Calculated properties

| Compound | Symmetry | Case | Functional | Remark | Result |
|---|---|---|---|---|---|
| Zn-doped AlAs (F-43m, 3.4×10²⁰ cm⁻³, 1.56% of Al sites substituted) | - | periodic array of neutral dopants, at the undoped r2SCAN lattice, no spin-orbit coupling | LAK on r²SCAN geometries | not checked against measurements | Fermi-surface band velocity as a fraction of the undoped band's, corrected for folding by the dopant superlattice 0.91; unfolded-band spectral weight at kF 78 %; zinc admixture in the band at the Fermi energy 4.0 %; contribution of the replaced host atom to the band at the Fermi surface before doping 0.3 % |
| amorphous In-Zn-O with In:Zn = 2:1 | - | In atom (bonded to 6 O; 2.54 Å from the defect) at interstitial H (charge -1; as a hydroxyl; nearest metals Zn at 2.4 Å, In at 2.5 Å, Zn at 2.8 Å, Zn at 2.8 Å and Zn at 2.9 Å) | r2SCAN | such values missed their lab check, which had only other elements; a learned potential made the glass; it may ionize in a larger cell; metals trap two of the electrons, and in HSE06 such forms are almost never as stable as charge +1; includes a lasting rearrangement of the glass | ¹¹⁵In nuclear quadrupole coupling constant (C_Q) 125 MHz; EFG asymmetry parameter η 0.74 |
| Si dangling bond back-bonded to two O atoms and one Si atom near the SiO₂/Si₀.₇₅Ge₀.₂₅(110) interface (Si₀.₇₅Ge₀.₂₅ strained to Si) | - | 1.4 Å into the amorphous SiO2 from interface 1, total charge 0, reaction: Si-H + NH3 → Si-NH2 + H2 | HSE06 | one path at one site in one model; an end point may not be fully relaxed; more than one step, with one saddle converged; the path dips below its start; not checked against measurements | energy barrier from the initial state to the transition state 0.78 eV |
| beta-gallium sesquioxide | No. 12 | Re_Ga center, charge +1, spin 3/2, on the Ga site with 6 O at a mean 2.00 Å, about Cs symmetry, nucleus: Re with 6 O at 2.00 to 2.06 Å, part of the defect and with the most spin | PBEsol on HSE06 geometries | - | Voronoi spin population of the atom 2.149 electrons |
| elemental silicon | - | (Niᵢ + Se_Si) complex, charge +1, spin 1/2, about Cs symmetry, nucleus: Si with 4 Si at 2.35 to 2.36 Å, 9.17 Å from the atom with the most spin | DD-PBE0 on HSE06 geometries | probably depends on the cell's size; the isotropic part lacks core polarization | ²⁹Si isotropic hf coupling (Axx + Ayy + Azz)/3 -17.5 MHz; anisotropic ²⁹Si hyperfine constant b (A∥ = a + 2b) -1.00 MHz |
| MgZn7Se8 | F-43m | Ir on Zn's site, an ordered alloy, on the 4b site with 4 Se neighbours at a mean 2.47 Å | HSE06 | - | ZPL energy for electron capture by the +1 charge state 1.81 eV; structural relaxation energy after a defect of charge +1 captures an electron 0.31 eV; mean phonon energy of the q → q − 1 electron-capture transition with q = +1 24 meV; lower bound to the Huang-Rhys S factor for electron capture at a centre in charge state +1 12.6; configuration-coordinate crossing-point barrier for electron capture by the +1 charge state 1.82 eV; emission peak energy for radiative electron capture in charge state +1 1.50 eV |
| BAs:Si (F-43m, [Si] = 1.1×10²¹ cm⁻³, 3.12% of the As sublattice) | - | periodic array of neutral dopants, at the undoped r2SCAN lattice, no spin-orbit coupling | LAK on r²SCAN geometries | not checked against measurements | Fermi level penetration into the valence band (rigid bands of the pure host, same hole density) 0.386 eV; Fermi-level DOS of the undoped crystal in the rigid-band approximation (RBA) at the same hole density p 4.8e+21 per eV per cm³ |
| chlorine-passivated germanium (001) surface with 2×1 periodicity | - | reaction GeCl2(g) + Cl* → GeCl3* (insertion in a surface bond) at a surface Ge atom, 2.56 nm² cell | r²SCAN+rVV10 | - | transition-state interatomic distance of the Ge–Ge bond made in the reaction 2.65 Å; d(Ge–Cl) at the TS (bond formed) 2.50 Å; d(Ge–Cl) at the TS (bond cleaved) 2.49 Å; lower bound on ν_imag at the transition state 93 cm^-1 |
| m-zirconium(IV) oxide | - | Co_Zr center, charge +1, spin 2, about C1 symmetry, nucleus: Co with 6 O at 1.73 to 2.19 Å, part of the defect and with the most spin | DD-PBE0 on HSE06 geometries | transition-metal guests' couplings missed their lab check; a lower, rearranged state exists; the ground state is unsure; the orbital term is left out, and may be large | A_iso(⁵⁹Co) -68.1 MHz; b(⁵⁹Co) (defined by A∥ = a + 2b) 28.2 MHz |
| titanium cluster (n = 6) on a bare RuAl(110) substrate | - | lowest heaped or upright form | PBEsol | - | shortest intracluster Ti–Ti distance 2.46 Å; shortest adsorbate–Ru(surface) distance 2.27 Å; Bader net charge on the supported cluster (positive = electron-deficient) 3.15 e; ms of the cluster (Hirshfeld, net) 2.2 μB; energy to detach the cluster from the support with its shape held frozen (positive if bound) 20.37 eV |
| dissociation of adsorbed Zr(CH₃)₂ into adsorbed Zr(CH₃) and CH₃ on Si-terminated ZrSi₂(021) (lattice parameters c < a < b) | - | - | rev-vdW-DF2 | this method missed its lab check; the barrier may be too low, as DFT didn't follow the whole path | forward barrier Ea,fwd, referenced to the adsorbed reactant 0.28 eV |
| cadmium(II) telluride | - | Pb_Cd center, net spin 0 μB at charge +2 and 1 μB at charge +1 | HISS | such values missed their lab check | Franck–Condon relaxation energy in charge state +2 after a vertical transition from charge state +1 0.29 eV; SHR in charge state +2, from the geometry of charge state +1 21; accepting-mode phonon energy ħΩ for charge state +2, along the +2/+1 configuration coordinate 13 meV; Franck–Condon relaxation energy in charge state +1 after a vertical transition from charge state +2 0.34 eV; SHR in charge state +1, from the geometry of charge state +2 25; accepting-mode phonon energy ħΩ for charge state +1, along the +2/+1 configuration coordinate 13 meV |
| In substituting for Si near the a-SiO₂/a-InGaZnO₄ interface | - | 0.3 Å into the amorphous SiO2 from interface 2, at a site bonded to 4 O | TASK | one site in one model; one charge is only metastable; involves a charge at which the stack's own anions bond to each other; the same calculation in HSE06 missed its lab check | (+1/0) charge transition level above the a-InGaZnO₄ VBM -0.95 eV |
| niobium disilicide | No. 180 | Zr impurity, rich limits set by the pure elements or spontaneous vacancies, ignoring other compounds | RPBE on r²SCAN geometries | the same calculation in r2SCAN missed its lab check; this route is in doubt | activation energy for Nb-vacancy-mediated diffusion at equilibrium under Nb-rich conditions, referenced to the most stable site 8.11 eV; Si-rich equilibrium activation enthalpy of diffusion via V_Nb, with its most stable site as the zero of energy 6.53 eV |
| H loss from cyclic C(CH₂CH₃)CH₂CH₂CH₂CH₂* to cyclic C(CH₂CH₃)CH₂CH₂CH₂CH* and adsorbed H on Al-terminated Ni₂Al₃(101̄1) | - | - | harmonic transition-state theory on r²SCAN+rVV10//rev-vdW-DF2 | the same calculation in rev-vdW-DF2 missed its lab check on barriers | log10(kf/s⁻¹) at 200 °C 2.1; log10(kf/s⁻¹) at 300 °C 4.1; log10(kf/s⁻¹) at 400 °C 5.5; base-10 logarithm of the per-site reverse rate constant in s⁻¹ at 300 °C and unit coverages 0.0 |
| c-boron monoarsenide | - | (Hᵢ + Si_B) complex, charge 0 | r2SCAN | such values missed their lab check; one k-point can split like atoms by about 0.3 eV | initial-state As 3d core-level binding-energy shift relative to the perfect crystal, averaged over 3 atoms 2.3 Å from the defect center -0.13 eV; initial-state As 3d core-level binding-energy shift relative to the perfect crystal, averaged over 3 atoms 3.1 Å from the defect center 0.00 eV; As 3d binding energy shift relative to defect-free bulk in the initial-state approximation (single atom 3.2 Å from the defect centre) -0.26 eV; As 3d binding energy shift relative to defect-free bulk in the initial-state approximation (single atom 3.9 Å from the defect centre) 0.06 eV; initial-state As 3d core-level binding-energy shift relative to the perfect crystal, averaged over 3 atoms 4.6 Å from the defect center -0.07 eV |